First-principles data

| Crystal | Space group | System | Functional | Formation energy [eV per atom] |
|---|---|---|---|---|
| monoclinic LaZrScSi | C2/m | periodic 2/2 multilayer | GGA-PBEsol | -0.4 |